Calculated properties

[r²SCAN+U] Fe10O13(OH)4·4H2O (space group C2): maximum local magnetic moment = 3.94 Bohr magnetons, saturation magnetic polarisation Js = 0.00 T, magnetic energy difference ΔE = E_other − EFM (lowest-energy other order) = -219 meV per magnetic atom